Simulation summary

compound & theory & result \\
\hline
P63/mmc La(0001) on P63mc GaN(0001)A & r²SCAN+rVV10 & smallest cross-interface atomic separation 2.35 Å; interfacial dipole shift -0.617 eV \\
VN(100)/Li$_{2}$PdO$_{2}$(011) junction & r²SCAN+rVV10 & smallest cross-interface atomic separation 1.93 Å; interfacial dipole shift 1.35 eV \\
Nb(110)/MgO(100) junction, fit 2 & r²SCAN+rVV10 & smallest cross-interface atomic separation 2.40 Å; interfacial dipole shift 2.46 eV \\
Fm-3m ScSb(100) on F-43m ZnS(110) & r²SCAN+rVV10 & smallest cross-interface atomic separation 2.62 Å; interfacial dipole shift -0.372 eV \\
CoSi$_{2}$(110)/AlN(11$\bar{2}$0) junction & r²SCAN+rVV10 & smallest cross-interface atomic separation 1.82 Å; interfacial dipole shift 1.29 eV \\
MoC(10$\bar{1}$0)/MgSb$_{2}$O$_{6}$(100) junction & r²SCAN+rVV10 & smallest cross-interface atomic separation 1.29 Å; interfacial dipole shift -0.931 eV \\
Y$_{2}$C$_{3}$(100)/CaS(100) junction & r²SCAN+rVV10 & smallest cross-interface atomic separation 2.54 Å; interfacial dipole shift 0.395 eV \\
ScPt$_{3}$(100)/cubic CsPbBr$_{3}$(100) junction & r²SCAN+rVV10 & smallest cross-interface atomic separation 2.67 Å; interfacial dipole shift -0.180 eV \\
Rh(110)/Ca$_{3}$BiN(110) junction & r²SCAN+rVV10 & smallest cross-interface atomic separation 2.10 Å; interfacial dipole shift 2.69 eV \\
PtSb(10$\bar{1}$0)/KMgH$_{3}$(100) junction & r²SCAN+rVV10 & smallest cross-interface atomic separation 1.89 Å; interfacial dipole shift 2.70 eV \\
NbPd$_{3}$(101)/tetragonal GeO$_{2}$(100) junction & r²SCAN+rVV10 & smallest cross-interface atomic separation 1.74 Å; interfacial dipole shift -2.44 eV \\
Fd-3m YPt2(110) on F-43m GaSb(110) & r²SCAN+rVV10 & smallest cross-interface atomic separation 2.44 Å; interfacial dipole shift -0.0376 eV \\
CaO(100)/SrBi$_{2}$Ta$_{2}$O$_{9}$(100) junction & r²SCAN+rVV10 & smallest cross-interface atomic separation 2.17 Å; interfacial dipole shift -3.26 eV \\
AgCoO$_{2}$(0001)/IrF$_{3}$(0001) junction & r²SCAN+rVV10 & smallest cross-interface atomic separation 2.00 Å; interfacial dipole shift -3.28 eV \\
Ti$_{5}$Si$_{4}$(001)/AgInTe$_{2}$(001) junction & r²SCAN+rVV10 & smallest cross-interface atomic separation 2.61 Å; interfacial dipole shift -1.73 eV \\
NiSb(10$\bar{1}$0)/monoclinic HfO$_{2}$(10$\bar{1}$) junction, fit 2 & r²SCAN+rVV10 & smallest cross-interface atomic separation 2.06 Å; interfacial dipole shift 0.561 eV \\
Im-3m Na(100) on I4/mmm Ba2PbO4(001) & r²SCAN+rVV10 & smallest cross-interface atomic separation 2.20 Å; interfacial dipole shift 0.365 eV \\
Ti$_{6}$O(0001)/Li$_{3}$Sb(110) junction, fit 2 & r²SCAN+rVV10 & smallest cross-interface atomic separation 2.72 Å; interfacial dipole shift 0.965 eV \\
Fm-3m Cu(111) on R-3m CdCl2(0001) & r²SCAN+rVV10 & smallest cross-interface atomic separation 2.97 Å; interfacial dipole shift 0.566 eV \\
Li(110)/AlN(11$\bar{2}$0) junction, fit 2 & r²SCAN+rVV10 & smallest cross-interface atomic separation 1.92 Å; interfacial dipole shift -0.423 eV \\
Fm-3m Cu(100) on Fm-3m KF(100) & r²SCAN+rVV10 & smallest cross-interface atomic separation 2.70 Å; interfacial dipole shift 1.52 eV \\
Rh(110)/ZnSnF$_{6}$(01$\bar{1}$2) junction & r²SCAN+rVV10 & smallest cross-interface atomic separation 2.15 Å; interfacial dipole shift -1.30 eV \\
YGe(010)/cubic C(111) junction & r²SCAN+rVV10 & smallest cross-interface atomic separation 2.11 Å \\
I4/mmm WSi2(101) on I-42d ZnGeP2(110) & r²SCAN+rVV10 & smallest cross-interface atomic separation 2.25 Å; interfacial dipole shift 0.424 eV \\
IrGe(011)/GaSb(110) junction & r²SCAN+rVV10 & smallest cross-interface atomic separation 2.45 Å; interfacial dipole shift 0.184 eV \\
fcc Co(110)/V$_{2}$O$_{5}$(001) junction & r²SCAN+rVV10 & smallest cross-interface atomic separation 1.81 Å; interfacial dipole shift -2.76 eV \\
Fm-3m ScSe(100) on Fm-3m LiCl(100) & r²SCAN+rVV10 & smallest cross-interface atomic separation 3.32 Å; interfacial dipole shift 0.277 eV \\
P-3m1 Sb2Te(0001) on R3m InGaZnO4(11-20) & r²SCAN+rVV10 & smallest cross-interface atomic separation 2.11 Å; interfacial dipole shift -0.421 eV \\
ZrTe(10$\bar{1}$0)/CaO(100) junction & r²SCAN+rVV10 & smallest cross-interface atomic separation 3.50 Å; interfacial dipole shift 0.419 eV \\
cubic TiN(100) on rhombohedral BaSnF6(11-20) & r²SCAN+rVV10 & smallest cross-interface atomic separation 1.94 Å; interfacial dipole shift -1.56 eV \\
TiN(100)/YInO$_{3}$(10$\bar{1}$0) junction & r²SCAN+rVV10 & smallest cross-interface atomic separation 2.06 Å; interfacial dipole shift -0.00545 eV \\
MnPt(110)/SrV$_{2}$O$_{6}$(100) junction & r²SCAN+rVV10 & smallest cross-interface atomic separation 1.86 Å; interfacial dipole shift -1.94 eV \\